Compound	Symmetry	System	Method	Remark	²⁷Al quadrupolar coupling constant [MHz]	∫(ρ↑ − ρ↓) dV over the atom's Voronoi cell [electrons]
theta-aluminium oxide	C2/m, no. 12	interstitial H atom (H_i), charge 0, spin 1/2, about Cs symmetry, nucleus: Al with 4 O at 1.76 to 1.82 Å and 1 H at 1.98 Å, 1.98 Å from the atom with the most spin, mean of 2 alike	DD-PBE0 on HSE06 geometries	this charge is never the stable one	4.52	0.025
ordered Hf0.5Zr0.5O2	Pc, no. 7	vacancy–Al defect pair (VO–AlHf), polar orthorhombic phase, Hf and Zr in alternate (001) planes, charge +2, spin 1/2, on the O site with 2 Hf and 2 Zr at a mean 2.19 Å, about C1 symmetry, nucleus: Al with 6 O at 1.91 to 1.96 Å, part of the defect, 1.94 Å from the atom with the most spin	PBEsol on HSE06 geometries	-	2.85	-0.006